crystal, system, method, remark, result
uncovered (110) surface of TiO2 in the rutile structure, "top Ti atom (originally bonded to 5 O), 1.15 nm² cell", r2SCAN+rVV10, sensitive to the slab's thickness, atoms-in-molecules (AIM) Bader charge of Ti 2.33 e; d_min(Ti–surface) 1.79 Å
gas-phase ion-pair formation e⁻ + ZnH(NEtMe) → Zn(NEtMe)⁺ + H⁻ + e⁻, -, PBE0-D3(BJ)//ωB97X-D3(BJ), not checked against measurements, minimum energy thermochemically required for the reaction at 0 K 9.82 eV